When C_i at the asymmetric Σ27 GB of fcc Ir, (1 -4 1)/(-11 -4 5), θ = 35.4° (148 sites prescreened with a machine-learned potential, this one at rank 105 from the most stable, 1.06 solute atoms per square nanometre) is calculated with PBEsol + Landauer transport (remark: the same calculation in r2SCAN missed its lab check on pure metals' clean boundaries), the RA_doped − RA_clean is 0.057 fΩ m², the RA product is 0.668 fΩ m², the average probability that an electron coming from the (1 -4 1) grain is reflected is 58.2 %, the average probability that an electron coming from the (-11 -4 5) grain is reflected is 57.4 % and the Landauer conductance per unit cross-sectional area is 0.8655 ×10¹⁵ S/m².

When copper substituted for nickel at the (101) twin boundary in MnP-structured NiSi (solute coverage 0.99 atoms/nm²) is calculated with PBEsol + Landauer transport (remark: the same calculation in r2SCAN missed its lab check on pure metals' clean boundaries; a lower structure may exist; may not be converged), the RA_doped − RA_clean is -0.33 fΩ m², the RA product is 1.27 fΩ m², the R̄ is 44.6 % and the Landauer conductance per unit cross-sectional area is 0.3500 ×10¹⁵ S/m².

We ran PBEsol + spin-orbit coupling + Landauer transport on Zn at the Σ9 (114)[1-10] symmetric tilt grain boundary in bcc W (substituting for W, 4.69 solute atoms per nm²) (remark: the same calculation in r2SCAN missed its lab check on pure metals' clean boundaries; may not be converged) and found that its RA_doped − RA_clean is 0.46 fΩ m², its RA product is 2.06 fΩ m², its R̄ is 62.5 % and its Landauer conductance per unit cross-sectional area is 0.3031 ×10¹⁵ S/m².